Simulation summary

* Cd$_3$CuO$_4$ (cadmium copper oxide) (C2/m, No. 12): DFT (r2SCAN) (remark: doubtful: it includes the strain energy of another functional's geometry) formation energy per atom -1.01 eV/atom
* TaNbO$_5$ (tantalum niobium oxide) (Pmn2$_1$, No. 31): DFT (LDA) (remark: doubtful: it includes the strain energy of another functional's geometry) formation energy per atom -3.11 eV/atom
* C$_4$GeSi$_5$ (I$\bar{4}$, No. 82): rSCAN (remark: doubtful: it includes the strain energy of another functional's geometry) formation energy per atom 0.01 eV/atom
* Ge$_3$N$_8$Zr$_3$ (R3, No. 146): DFT (PBE) formation energy per atom -0.58 eV/atom
* TlNiFeF6 (C2/c): PBE+U formation energy per atom -2.45 eV/atom
* CO$_4$Sn (Cc, No. 9): LAK (remark: doubtful: it includes the strain energy of another functional's geometry) formation energy per atom -1.36 eV/atom
* YScAl$_2$O$_6$ (yttrium scandium aluminum oxide) (R3, No. 146): DFT (PBEsol) formation energy per atom -3.29 eV/atom
* Br$_2$ClCsPb (P4/mmm, No. 123): PET-OMAD-S (machine-learned potential) formation energy per atom -1.44 eV/atom
* PbHgTe2 (P3m1): DFT (PBEsol) formation energy per atom -0.11 eV/atom
* SiCO4 (Cmmm): PBE+D3(BJ) (remark: doubtful: it includes the strain energy of another functional's geometry) formation energy per atom -0.94 eV/atom
* C$_8$GeSn (R3m, No. 160): rev-vdW-DF2 formation energy per atom 1.17 eV/atom
* Al$_3$As$_5$Ga$_3$Sb (P3m1, No. 156): DFT (PBE) (remark: doubtful: it includes the strain energy of another functional's geometry) formation energy per atom -0.36 eV/atom